DFT results

Compound; Symmetry; Case; Method; Remark; E_f [eV]
HfZr2MoN4; P3m1; neutral N interstitial, 32-atom cell, from the pure elements; optPBE-vdW; doubtful: it includes the strain energy of another functional's geometry; 2.1
ordered HfSe₁.₂₅Te₀.₇₅; Pm; neutral Te interstitial (Teᵢ), 24-atom supercell, elemental reference states; rVV10; -; 2.7
Mg1 S2 Se2 Zn3; P3m1; neutral S-site vacancy (VS) (site 2 of 4), 64-atom supercell, elemental reference states; SevenNet-0 (machine-learned potential); -; 3.7
InGa₆As₇ (indium gallium arsenide); Cm; neutral Ga-site vacancy (VGa) (site 5 of 6), 42-atom supercell, elemental reference states; r2SCAN+D4; doubtful: it includes the strain energy of another functional's geometry; 3.8